Calculated properties

We ran GW (G0W0@r2SCAN) on orthorhombic Y2WO6 (#19) and found that its calculated min. direct gap is 5.47 eV, its quasiparticle residue at the top of the valence band is 0.76, its quasi-particle pole strength at the conduction band bottom is 0.80, its calculated band gap with SOC is 5.39 eV and its calculated lowest direct energy gap with spin–orbit effects is 5.39 eV. When monoclinic Cu2GeTe2 (#15) is calculated with r2SCAN+rVV10, the CIE L* is 77, the colour parameter a* is 1, the colour coordinate b* is 3 and the C* (CIELAB color) is 4. When FeCo5Ga4 (P4/mmm) is calculated with r²SCAN, the magnetic polarization J is 0.51 T and the P(EF) is 5 %. We ran HSE06 on triclinic Cr4OF11 (#1) and found that its calculated band gap is 2.62 eV. When monoclinic Rb2GeTeSe2 (#12) is calculated with r2SCAN+rVV10, the average atomic basin volume of rubidium from Bader analysis is 30.0 Å³, the average atomic basin volume of germanium from Bader analysis is 17.4 Å³, the average atomic basin volume of tellurium from Bader analysis is 53.0 Å³ and the average atomic basin volume of selenium from Bader analysis is 41.7 Å³. We ran r²SCAN on tetragonal MgZrNi2 (#123) and found that its unsigned quadrupole coupling constant (QCC) of Zr is 1.79 MHz, its frequency of the uppermost Zr NQR line is 0.537 MHz, its EFG tensor eigenvalue Vzz for Ni is -1.61 ×10²¹ V/m², its asymmetry parameter of the electric field gradient at Ni is 0.00, its unsigned quadrupole coupling constant (QCC) of Ni is 6.30 MHz and its frequency of the uppermost Ni NQR line is 3.15 MHz. When tetragonal Sr2PdGa3Ge4 (#115) is calculated with r²SCAN, the maximum ρλ over the transport axes is 142 ×10⁻¹⁶ Ω m². When TiTa4Mo (C2/m) is calculated with r²SCAN, the calculated band gap with SOC is 0.00 eV. When tetragonal Mn3V2O8 (#82) is calculated with r2SCAN+U, the valence-band effective DOS at 300 K is 4.3e+20 cm^-3, the energy offset ΔE to the next same-spin valence band is 0.00 eV and the energy separation between the spin-up and spin-down valence-band maxima is 0.31 eV. We ran r²SCAN on monoclinic La6C3F2 (#12) and found that its number of interstitial electrons per formula unit is 0.07. We ran r2SCAN+rVV10 on monoclinic RhS4 (#14) and found that its ratio of absorption cross-section to particle volume for a small sphere suspended in water at wavelengths of 400 to 700 nm is 14 μm²/μm³ and its ratio of absorption cross-section to particle volume for a small sphere suspended in water at wavelengths of 700 to 1350 nm is 6.4 μm²/μm³. We ran r2SCAN+rVV10 on triclinic C10H10Br4I2N2O2U (#2) and found that its average QTAIM charge of Br is -0.64 e.